1. OH* → H* + O* on Ni(111): harmonic transition-state theory on rev-vdW-DF2 (remark: this method missed its lab check on barriers) log₁₀ of the forward rate constant k_f (s⁻¹) at 200 °C 4.0, log₁₀ of the forward rate constant k_f (s⁻¹) at 300 °C 5.6, log₁₀ of the forward rate constant k_f (s⁻¹) at 400 °C 6.8, log10 k_b (s⁻¹ per site, unit coverages) at 300 °C 3.3
2. decomposition of surface-bound CH₃NC(CH₃)NCH₂ to surface-bound CH₃NC(CH₃)NCH and hydrogen adatom on Ru(101̄1): harmonic transition-state theory on RPBE//rev-vdW-DF2 log₁₀ of the forward rate constant k_f (s⁻¹) at 200 °C 11.1, log₁₀ of the forward rate constant k_f (s⁻¹) at 300 °C 11.4, log₁₀ of the forward rate constant k_f (s⁻¹) at 400 °C 11.6, log10 k_b (s⁻¹ per site, unit coverages) at 300 °C 6.3, log10 of the reaction probability per incident gas molecule at 300 °C 0.0
3. breakdown of Mo(CH₂CHCH₂)(CO)₂ already adsorbed on molybdenum (110) into Mo(CH₂CHCH₂)(CO)* and CO*: harmonic transition-state theory on RPBE//rev-vdW-DF2 log₁₀ of the forward rate constant k_f (s⁻¹) at 200 °C 13.0, log₁₀ of the forward rate constant k_f (s⁻¹) at 300 °C 13.1, log₁₀ of the forward rate constant k_f (s⁻¹) at 400 °C 13.1, log10 k_b (s⁻¹ per site, unit coverages) at 300 °C 10.8
4. Al(CH₃)₂(a) + RhCl(CO)₂(a) → Al(CH₃)₂Cl(a) + Rh(CO)₂(a) on a Rh(111) surface: harmonic transition-state theory on RPBE//rev-vdW-DF2 log₁₀(k_1/s⁻¹), forward step, per site with θ = 1 for each adsorbed reactant, T = 200 °C 9.8, log₁₀(k_1/s⁻¹), forward step, per site with θ = 1 for each adsorbed reactant, T = 300 °C 10.4, log₁₀(k_1/s⁻¹), forward step, per site with θ = 1 for each adsorbed reactant, T = 400 °C 10.7, log10 k_b (s⁻¹ per site, unit coverages) at 300 °C 12.4
5. splitting of chemisorbed CH₃CH₂CH₂CH₂ into adsorbed CH₃CH₂CH₂CH and a hydrogen adatom on Si-terminated CoSi₂(111): harmonic transition-state theory on rev-vdW-DF2 (remark: this method missed its lab check on barriers) log₁₀ of the forward rate constant k_f (s⁻¹) at 200 °C 7.5, log₁₀ of the forward rate constant k_f (s⁻¹) at 300 °C 8.4, log₁₀ of the forward rate constant k_f (s⁻¹) at 400 °C 9.0, log10 k_b (s⁻¹ per site, unit coverages) at 300 °C 9.8
6. the reaction MoO2(NH)Br* → MoO2NBr* + H* on Mo/N-terminated β-Mo2N(001): harmonic transition-state theory on rev-vdW-DF2 (remark: this method missed its lab check on barriers; the program warned about an electronic state) log₁₀ of the forward rate constant k_f (s⁻¹) at 200 °C -2.3, log₁₀ of the forward rate constant k_f (s⁻¹) at 300 °C 0.4, log₁₀ of the forward rate constant k_f (s⁻¹) at 400 °C 2.4
7. *CH₂N → *CH₂ + *N on t-MoSi₂(112) (tetragonal phase, Si-terminated): harmonic transition-state theory on r2SCAN+rVV10//rev-vdW-DF2 (remark: the same calculation in rev-vdW-DF2 missed its lab check on barriers; the surface itself rearranges) log₁₀ of the forward rate constant k_f (s⁻¹) at 200 °C 4.0, log₁₀ of the forward rate constant k_f (s⁻¹) at 300 °C 5.6, log₁₀ of the forward rate constant k_f (s⁻¹) at 400 °C 6.7, log10 k_b (s⁻¹ per site, unit coverages) at 300 °C -0.2
8. the reaction CH2CH2OH* → CH2CHOH* + H* on Ir(111): harmonic transition-state theory on optB88-vdW//rev-vdW-DF2 (remark: the same calculation in rev-vdW-DF2 missed its lab check on barriers) log₁₀ of the forward rate constant k_f (s⁻¹) at 200 °C 8.4, log₁₀ of the forward rate constant k_f (s⁻¹) at 300 °C 9.4, log₁₀ of the forward rate constant k_f (s⁻¹) at 400 °C 10.0, log10 k_b (s⁻¹ per site, unit coverages) at 300 °C 7.1